At the r2SCAN+D4 level, Bi₄Se₃SCl₄ [Pm] (remark: doubtful: the cell and its end members may not have kept one structure) shows a mixing energy relative to BiSCl and BiSeCl in the Pnma structure of 2.823 meV atom⁻¹.